formula; symmetry; functional; result
CoNi₃Si₄; P2₁/m, #11; r²SCAN; average formation energy E_f for a vacancy set 1.58 eV
Ca5MnO6; C2/m; r2SCANh; volume 13 Å3/atom
Ti₄CuO₂; P-3m1, #164; r²SCAN; "density 5.60 g cm⁻³; energy relative to competing phases 133 meV atom⁻¹; cohesive energy 5.62 eV atom⁻¹; DOS at EF 0.61 per eV per atom"
CuTiPS5; P-1; the study of doping limits (r2SCAN+rVV10, against HSE06's band edges); "n-type pinning energy below the CBM -0.31 eV; Fermi-level limit for hole doping, measured upward from the top of the valence band 0.14 eV"
Bi₃SbO₇; P-1, #2; a symmetry test for polarity (on r2SCAN's structure); intrinsic ferroelectric switching field Esw 0 MV/cm
SrAl12O19; P63/mmc; r²SCAN; heat of formation -3.3 eV atom⁻¹
In₂₄RhSi₂₃O₇₂; C2, #5; r²SCAN; "density 4.79 g cm⁻³; energy relative to competing phases 124 meV atom⁻¹; cohesive energy 5.44 eV atom⁻¹"
CsCl-type ScRh; -; r2SCAN+rVV10; magnetic moment 0.0 Bohr magnetons per atom